Calculated properties

[DFT (r2SCAN)] ordered Mg₀.₅Zn₀.₅GeO₃ (C2/c, #15), 600 K: upper cut-off frequency enclosing 50% of the integrated spectral thermal conductivity κ(ω) = 65 cm⁻¹, upper cut-off frequency enclosing 90% of the integrated spectral thermal conductivity κ(ω) = 272 cm⁻¹